Simulation summary

Q: What does HSE06 give for Li2BiSbSe4 in C2, #5?
A: The calculated energy band gap is 0.63 eV.

Q: What does r2SCAN+rVV10 give for ordered Hg0.5Cd0.5S in I-42d, #122?
A: The calculated energy band gap is 0.62 eV.

Q: What does r2SCAN give for Ti3W4Si4N13 in P-3m1, #164?
A: The V/N is 10.3 Å³ per atom.

Q: What does r2SCAN+rVV10 give for ScHf3Zr2CuTe2 in Amm2?
A: The magnetic moment per atom is 0.00 Bohr magnetons per atom.

Task: estimate the r2SCAN result for the (114) TaMo3 surface in P4/mmm, #123.
Answer: electron work function 3.98 eV

Task: estimate the r2SCAN+rVV10 result for CaBi2O4 in C2/m, #12.
Answer: shear modulus μ 32 GPa and E 81 GPa

Q: What does vdW-DF-cx give for ScTaNb4S18 in Pm, #6?
A: The mass per unit volume is 4.41 g/cm³, the energy relative to competing phases is 27 meV/atom and the DOS at the Fermi level is 0.19 per eV per atom.

Q: What does r2SCAN give for MgIr3O8 in Cmmm, #65?
A: The shear modulus μ is 100 GPa and the E is 264 GPa.